Zn6Pt2Mn (C2/m, no. 12)
functional: r²SCAN
states at the Fermi level per eV per atom of its element (Mn 3d): 0.26
states at the Fermi level per eV per atom of its element (Pt 5d): 0.18
states at the Fermi level per eV per atom of its element (Zn 3d): 0.006

ScNb2Ge2 (P4/mbm)
functional: r²SCAN
states at the Fermi level per eV per atom of its element (Sc 3d): 0.35
states at the Fermi level per eV per atom of its element (Nb 4d): 0.69
states at the Fermi level per eV per atom of its element (Ge 4s): 0.007
states at the Fermi level per eV per atom of its element (Ge 4p): 0.058

Sc8CP3Se3 (R-3m)
functional: r²SCAN
states at the Fermi level per eV per atom of its element (Sc 3d): 0.93
states at the Fermi level per eV per atom of its element (C 2p): 0.030
states at the Fermi level per eV per atom of its element (P 3p): 0.068
states at the Fermi level per eV per atom of its element (Se 4p): 0.073

PtAlRhO6 (P-31c)
functional: r²SCAN
states at the Fermi level per eV per atom of its element (Pt 5d): 0.27
states at the Fermi level per eV per atom of its element (Al 3p): 0.008
states at the Fermi level per eV per atom of its element (Rh 4d): 0.39
states at the Fermi level per eV per atom of its element (O 2p): 0.20

Ga4ZnLa (Cmcm, no. 63)
functional: r²SCAN
states at the Fermi level per eV per atom of its element (La 5d): 0.44
states at the Fermi level per eV per atom of its element (La 4f): 0.13
states at the Fermi level per eV per atom of its element (Zn 3d): 0.015
states at the Fermi level per eV per atom of its element (Ga 4s): 0.076
states at the Fermi level per eV per atom of its element (Ga 4p): 0.25

AlInHfSc (P4mm, no. 99)
functional: r²SCAN
states at the Fermi level per eV per atom of its element (Sc 3d): 1.04
states at the Fermi level per eV per atom of its element (Hf 5d): 0.98
states at the Fermi level per eV per atom of its element (In 5s): 0.013
states at the Fermi level per eV per atom of its element (In 5p): 0.25
states at the Fermi level per eV per atom of its element (Al 3p): 0.20

Ti6ZnN4 (Cmcm, no. 63)
functional: r²SCAN
states at the Fermi level per eV per atom of its element (Zn 3d): 0.029
states at the Fermi level per eV per atom of its element (Ti 3d): 0.77
states at the Fermi level per eV per atom of its element (N 2p): 0.056

GaAuY (Pnma, no. 62)
functional: r²SCAN
states at the Fermi level per eV per atom of its element (Y 4d): 0.59
states at the Fermi level per eV per atom of its element (Au 5d): 0.081
states at the Fermi level per eV per atom of its element (Ga 4s): 0.018
states at the Fermi level per eV per atom of its element (Ga 4p): 0.38

ordered Mg0.5Zn0.5Hf2 (P4/mmm, no. 123)
functional: r²SCAN
states at the Fermi level per eV per atom of its element (Hf 5d): 0.85
states at the Fermi level per eV per atom of its element (Zn 3d): 0.019

Au2RhFe (P4mm, no. 99)
functional: r²SCAN
states at the Fermi level per eV per atom of its element (Fe 3d): 0.51
states at the Fermi level per eV per atom of its element (Rh 4d): 0.53
states at the Fermi level per eV per atom of its element (Au 5d): 0.11

MnFe4IrSi2 (P-4m2)
functional: r²SCAN
states at the Fermi level per eV per atom of its element (Mn 3d): 0.76
states at the Fermi level per eV per atom of its element (Fe 3d): 0.43
states at the Fermi level per eV per atom of its element (Ir 5d): 0.43
states at the Fermi level per eV per atom of its element (Si 3p): 0.18

Al3AgCa3Si2 (P-62m, no. 189)
functional: r²SCAN
states at the Fermi level per eV per atom of its element (Ca 3d): 0.12
states at the Fermi level per eV per atom of its element (Ag 4d): 0.069
states at the Fermi level per eV per atom of its element (Al 3p): 0.17
states at the Fermi level per eV per atom of its element (Si 3p): 0.15

Ti5IrGa2 (I4/mmm)
functional: r²SCAN
states at the Fermi level per eV per atom of its element (Ti 3d): 0.70
states at the Fermi level per eV per atom of its element (Ir 5d): 0.16
states at the Fermi level per eV per atom of its element (Ga 4s): 0.009
states at the Fermi level per eV per atom of its element (Ga 4p): 0.15

InRu4Zr5 (P4/mmm, no. 123)
functional: r²SCAN
states at the Fermi level per eV per atom of its element (Zr 4d): 0.35
states at the Fermi level per eV per atom of its element (Ru 4d): 0.20
states at the Fermi level per eV per atom of its element (In 5s): 0.023
states at the Fermi level per eV per atom of its element (In 5p): 0.20

Mg8Pd2Zn (Cm)
functional: r²SCAN
states at the Fermi level per eV per atom of its element (Pd 4d): 0.094
states at the Fermi level per eV per atom of its element (Zn 3d): 0.004

TiAgS2 (P63/mmc, no. 194)
functional: r²SCAN
states at the Fermi level per eV per atom of its element (Ag 4d): 0.020
states at the Fermi level per eV per atom of its element (Ti 3d): 1.17
states at the Fermi level per eV per atom of its element (S 3p): 0.097

ordered Sc3Ga0.25Al0.75 (P4/mmm, no. 123)
functional: r²SCAN
states at the Fermi level per eV per atom of its element (Sc 3d): 0.81
states at the Fermi level per eV per atom of its element (Ga 4s): 0.003
states at the Fermi level per eV per atom of its element (Ga 4p): 0.16
states at the Fermi level per eV per atom of its element (Al 3p): 0.17

Y3Ni7Zn2 (R-3m)
functional: r²SCAN
states at the Fermi level per eV per atom of its element (Y 4d): 0.42
states at the Fermi level per eV per atom of its element (Ni 3d): 0.45
states at the Fermi level per eV per atom of its element (Zn 3d): 0.012

InZr5Sb3 (P63/mcm, no. 193)
functional: r²SCAN
states at the Fermi level per eV per atom of its element (Zr 4d): 0.57
states at the Fermi level per eV per atom of its element (In 5s): 0.015
states at the Fermi level per eV per atom of its element (In 5p): 0.13
states at the Fermi level per eV per atom of its element (Sb 5s): 0.010
states at the Fermi level per eV per atom of its element (Sb 5p): 0.091

Hf8Ni21 (P-1)
functional: r²SCAN
states at the Fermi level per eV per atom of its element (Hf 5d): 0.59
states at the Fermi level per eV per atom of its element (Ni 3d): 0.50

Au3CuY2 (P4mm, no. 99)
functional: r²SCAN
states at the Fermi level per eV per atom of its element (Y 4d): 0.56
states at the Fermi level per eV per atom of its element (Cu 3d): 0.037
states at the Fermi level per eV per atom of its element (Au 5d): 0.034

La3P2Te (P-3m1)
functional: r²SCAN+rVV10
states at the Fermi level per eV per atom of its element (La 5d): 0.41
states at the Fermi level per eV per atom of its element (La 4f): 0.049
states at the Fermi level per eV per atom of its element (P 3p): 0.039
states at the Fermi level per eV per atom of its element (Te 5s): 0.001
states at the Fermi level per eV per atom of its element (Te 5p): 0.045

W5V5Ti2 (P3m1, no. 156)
functional: r²SCAN
states at the Fermi level per eV per atom of its element (Ti 3d): 0.73
states at the Fermi level per eV per atom of its element (V 3d): 0.90
states at the Fermi level per eV per atom of its element (W 5d): 0.42

La12Co6Sb (Im-3)
functional: r²SCAN
states at the Fermi level per eV per atom of its element (La 5d): 0.58
states at the Fermi level per eV per atom of its element (La 4f): 0.057
states at the Fermi level per eV per atom of its element (Co 3d): 0.42
states at the Fermi level per eV per atom of its element (Sb 5s): 0.023
states at the Fermi level per eV per atom of its element (Sb 5p): 0.15